Computed values

tetragonal sodium borohydride [P4₂/nmc, #137], (001) surface, 8.7 Å thick film
functional: PBEsol
surface energy σ: 0.2 J/m2